- diamond cubic Si in Fd-3m, Au on Si's site next to interstitial H, charge +1, C1 symmetry: r2SCAN H–Si bond length at the defect (64-site supercell, single k-point) 1.650 angstrom, net spin magnetic moment 1 Bohr magnetons
- B-Ta2O5 in C2/c, Hf on Ta's site: HSE06 (remark: spin-orbit coupling matters here, and is left out; less sure for a partly filled d or f shell; the host's gap is unsure) trap level Et − Ev (-1/+1) 0.92 eV, trap depth Ec − Et (-1/+1) 3.84 eV
- slab model of the orthorhombic Pca21 HfO2 (100) surface (free-standing, 8 cation layers), polar axis c, in-plane lattice relaxed, with areas as cut, bare: r2SCAN+rVV10 (remark: not checked against measurements; the k-mesh can miss a band edge) χ (bulk CBM, two-surface average) 3.27 eV
- Rh_W in a-WSi2, mean over sites: r2SCAN (remark: a learned potential made the glass) atoms-in-molecules (AIM) charge on Rh -1.01 e, volume of the Bader basin of Rh 17.1 Å^3, Rh magnetic moment 0.0 Bohr magnetons, minimum interatomic distance to Rh 2.35 angstrom
- amorphous phase of In-Ga-Zn-O with 1:2:1 cation stoichiometry, O atom (neighbours Ga at 1.92 Å (which has 4 O), Zn at 1.99 Å (4 O), Ga at 2.06 Å (3 O), In at 2.39 Å (6 O); 3.6 Å from the defect) at an O vacancy (charge 0; the missing O was bonded to 3 Ga; nearest metals Ga at 1.6 Å, Ga at 1.8 Å, Ga at 2.4 Å, Zn at 2.7 Å and Ga at 3.5 Å): r2SCAN (remark: not checked against measurements; a learned potential made the glass; with the core hole its sign may differ) ΔEB(O 1s, initial state) with respect to the pristine-film O average 0.91 eV, O 1s binding energy shift in the initial-state approximation, relative to the same atom without the defect 0.88 eV
- free-standing monolayer 1H-WSe2 with two Se vacancies, one in each face and as close as they can be, in a periodic sheet of 79 atoms: HSE06-D3(BJ) on r2SCAN+rVV10 geometries calculated gap between the filled and empty levels at Γ 1.69 eV
- amorphous In-Zn oxide (In:Zn = 2:1), Zn atom (neighbours O at 1.85, 1.86 and 1.92 Å; nearest metal Zn at 3.07 Å; 2.48 Å from the defect) at an O vacancy (charge +1; the missing O was bonded to 1 In and 3 Zn; nearest metals Zn at 1.9 Å, Zn at 2.4 Å, In at 2.4 Å, Zn at 2.5 Å and In at 3.3 Å): LAK on r2SCAN geometries (remark: a learned potential made the glass; this form is never the stable one in HSE06) s-like net spin within the atom's PAW radius 0.003 electrons, np↑ − np↓ within the atomic PAW sphere 0.014 electrons, d-orbital spin population in the atom's PAW sphere 0.013 electrons
- β-Si3N4(0001) surface terminated with 6.0 OH nm⁻² and 6.0 NH nm⁻², reaction Ru(chd)(CO)3 → Ru(chd)(CO)2* + CO (Ru(chd)(CO)3 = tricarbonyl(1,3-cyclohexadiene)ruthenium), 1.50 nm² cell: HSE06-D3(BJ)//r2SCAN+rVV10 (remark: not checked against measurements; the slab has a lower form) reaction energy from the separated reactants to the adsorbed products 0.68 eV, overall energy change of reaction from isolated reactants to isolated products 0.83 eV, reaction energy for desorption of the gaseous product 0.15 eV
- a-In-Zn-O (cation ratio In:Zn = 1:3), Zn atom (bonded to 4 O at 1.98 to 2.01 Å), defect-free, quenched sample 4: r2SCAN (remark: such values missed their lab check; a learned potential made the glass) C_Q (e²qQ/h) of ⁶⁷Zn 26.1 MHz, electric-field-gradient (EFG) asymmetry η 0.35
- SnO2 (P42/mnm) with Sb on 2.08% of the Sn sites (5.7×10²⁰ cm⁻³), periodic array of neutral dopants, at the undoped r2SCAN lattice, no spin-orbit coupling: TASK on r2SCAN geometries (remark: not checked against measurements) change in VBM energy due to doping, with the host atom cores as reference -0.022 eV, unfolded spectral weight of the valence band maximum 98 %, Sb share of the VB edge 0.0 %, CBM shift upon doping, with host-core alignment -0.120 eV, fraction of spectral weight preserved at the conduction band edge 98 %, Sb-projected weight of the conduction-band edge 3.7 %
- Si–Si cleavage step in silicon wet etching by aqueous HF2⁻ with NH4⁺ (cluster model Si(SiH3)F2-SiH3), 3 further explicit waters, etchant at 1 mol/L, its parts already together, associative path: PBE0-D3(BJ)/SMD//B3LYP-D4 (remark: this method missed its lab check; rough, as its top isn't a saddle; B3LYP-D4 and ωB97M-V disagree, so the saddle may be misplaced) Gibbs free energy of activation ΔG‡ at 25 °C for the greatest climb from the reactants or any previously reached minimum 70.8 kJ/mol, common logarithm of the transition-state theory (TST) rate per bond per second with 1 molar pre-associated etchant at 25 °C 0.4
- amorphous phase of In-Ga-Zn-O with 4:1:1 cation stoichiometry, In atom (bonded to 5 O; to 6 O without the defect; 2.35 Å from the defect) at an O vacancy holding one H (charge +1; as H on metal; the missing O was bonded to 3 In and 1 Zn; nearest metals Zn at 1.9 Å, In at 2.1 Å, In at 2.2 Å, In at 2.4 Å and In at 3.6 Å): r2SCAN (remark: such values missed their lab check, which had only other elements; a learned potential made the glass; the sign means little, as η is near 1) ¹¹⁵In quadrupolar coupling constant C_Q -187 MHz, electric-field-gradient (EFG) asymmetry η 0.93
- atomic neon (one atom) on a freestanding monolayer h-BN nanosheet with a single N-site vacancy, the relaxed defect's two sides differ, and one is called the upper: r2SCAN+rVV10 (remark: r2SCAN+rVV10 missed its lab check on the few such cases measured) ΔETS for permeation (vs. free gas) 6.01 eV, adsorption energy (in its physisorption well on the upper side, negative if bound) -0.061 eV, barrier to pass through the sheet from its physisorption well on the upper side 6.07 eV
- substitutional N at the O site in amorphous In2O3, at an O site originally bonded to In at 2.02 Å, In at 2.10 Å, In at 2.16 Å: r2SCAN (remark: a learned potential made the glass; not checked against measurements, and a related check on crystals missed; a single hole may be bound too weakly; one site in one model; in a larger cell the conduction band may take its electrons) effective electron–electron correlation energy U 0.71 eV
- sinoite (disilicon dinitride oxide), N_O–H_i, charge 0: r2SCAN (remark: such values missed their lab check; the frozen core may make Si's shifts 10 to 20% too large) average change in silicon 2p binding energy from its perfect-crystal value for 2 atoms 1.9 Å from the defect center (initial-state approximation) -0.28 eV, average change in silicon 2p binding energy from its perfect-crystal value for 2 atoms 3.5 Å from the defect center (initial-state approximation) -0.01 eV, average change in silicon 2p binding energy from its perfect-crystal value for 2 atoms 3.8 Å from the defect center (initial-state approximation) 0.06 eV
- theta-alumina, Mg_Al–V_Al, in the lowest form on its migration path: r2SCAN (remark: a rival form or path lies close; the pair may not be bound; an unsure charge correction; not checked against measurements) relaxation volume of the defect with charge -4, electron chemical potential at the VBM 4.9 Å^3, relaxation volume for q = -4, EF at the CBM -23.9 Å^3